the gas-phase reaction Te(CF3)2 → Te(CF3) + CF3 by PBE0-D3(BJ) -> Te-C distance to the leaving ligand in the reactant 2.179 Å, total Wiberg-Mayer bond order to the leaving ligand 0.90, relaxed force constant of the bond that breaks 200 N/m, Bader charge on the leaving ligand in the reactant -0.29 e, electronic dissociation energy to unrelaxed fragments 240 kJ/mol